When a Gd-on-Y substitution in monoclinic YAl3N4 (yttrium aluminum nitride) (Cm) (ordered alloy) is calculated with r²SCAN with HSE06 band edges, the only thermodynamically stable charge state is 0.00 e. We ran HSE on a P-on-As substitution in cubic ordered In0.25Al0.75As (P-43m) (ordered alloy) and found that its only thermodynamically stable charge state is 0.00 e. We ran r²SCAN with HSE06 band edges on an Er-on-Al substitution in magnesium aluminate spinel (Fd-3m) and found that its only thermodynamically stable charge state is 0.00 e. We ran HSE on an Ir-on-As substitution in monoclinic arsenic telluride (Wyckoff letter i, multiplicity 4, bonded to 6 Te, mean bond length 2.87 Å) (remark: a lower state may be missing; this method missed its lab check) and found that its only thermodynamically stable charge state is 0.00 e. When a N-on-Sb substitution in cubic ordered AlSb0.75As0.25 (P-43m) (ordered alloy) is calculated with r²SCAN+rVV10 with HSE06 band edges, the only thermodynamically stable charge state is 0.00 e. We ran DD-RSH-CAM on Te on Se's site in Ge4SeS3 (P-1) (an ordered alloy) and found that its only thermodynamically stable charge state is 0.00 e. We ran HSE on an Er-on-Bi substitution in rhombohedral bismuth telluride (remark: this method missed its lab check) and found that its only thermodynamically stable charge state is 0.00 e. We ran DD-RSH-CAM on In on Ga's site in Ga7AlAs8 (F-43m) (an ordered alloy, on the 24g site with 4 As neighbours at a mean 2.46 Å) and found that its only thermodynamically stable charge state is 0.00 e. We ran DD-RSH-CAM on a Li interstitial defect in orthorhombic antimony selenide (Pnma) (remark: a lower state may be missing; the carriers may be the host's own; a further charge may be stable; this method missed its lab check) and found that its only thermodynamically stable charge state is 1 e. When an Ar interstitial defect in monoclinic BiSbTe3 (P2/m) (ordered alloy) is calculated with HSE (remark: a lower state may be missing; this method missed its lab check), the only thermodynamically stable charge state is 0.00 e. When an As-on-P substitution in cubic ordered Ga0.25Al0.75P (P-43m) (ordered alloy) is calculated with DD-RSH-CAM, the only thermodynamically stable charge state is 0.00 e. When a Se-on-S substitution in cubic zinc sulfide is calculated with HSE, the only thermodynamically stable charge state is 0.00 e. We ran HSE on a Li interstitial defect in cubic zinc telluride (remark: the carriers may be the host's own; a lower state may be missing; a further charge may be stable; this method missed its lab check) and found that its only thermodynamically stable charge state is 1 e.